{"compound": "clean Cu(100) surface after uptake of 15.8 S atoms/nm²", "system": "reaction S(g) → S(surface), cell area 1.01 nm²", "method": "RPBE//r2SCAN+rVV10", "remark": "r2SCAN+rVV10 missed its lab check; a rebuilt layer, which a real surface needn't reach", "mean reaction energy (from zero up to this coverage) [eV]": -3.41}
{"compound": "fluorinated (-111) facet of m-HfO2 (θ_F = 18.3 nm⁻²)", "system": "surface F atom (bonded to 2 Hf; 0.3 Å below the adsorbate-free surface's top heavy atom; one of 2 alike) beside intact adsorbed Si(OEt)4, adsorption density 0.76 nm⁻²", "method": "r2SCAN ΔSCF on r2SCAN+rVV10 geometries", "remark": "its lab check passed, but had no case like this; the surface is metastable, as it has a lower form; a bond of the surface opens", "core-level F 1s binding energy (from the vacuum level of the adsorbate-free surface, calibrated to one measured line) [eV]": 692.61}
{"compound": "a-GaZnO (Ga:Zn = 5:1)", "system": "Ga atom (bonded to 4 O; 3.81 Å from the defect) at an O vacancy with one H 2.0 Å away (charge -1; as H on metal; the missing O was bonded to 3 Ga; the metals nearest to the vacant site are Ga at 1.2 Å, Ga at 1.5 Å, Ga at 2.9 Å, Ga at 3.3 Å and Ga at 3.5 Å)", "method": "LAK on r2SCAN geometries", "remark": "such values missed their lab check; a learned potential made the glass; metals trap two of the electrons; includes a lasting rearrangement of the glass", "quadrupole coupling C_Q of ⁷¹Ga [MHz]": 12.3}
{"compound": "the reaction AlH3(N(CH3)3)* → AlH3* + N(CH3)3* on Al/Ni-terminated NiAl(110) precovered with 2.4 dmap per nm²", "system": "1.64 nm² cell, dmap: 1-dimethylamino-2-propoxide", "method": "rev-vdW-DF2", "remark": "this method missed its lab check on clean surfaces' barriers; the layer has a lower arrangement that the search missed; the barrier may be far too high, as the path may not begin at the reactant's lowest pose", "activation barrier from the adsorbed reactant [eV]": 0.88}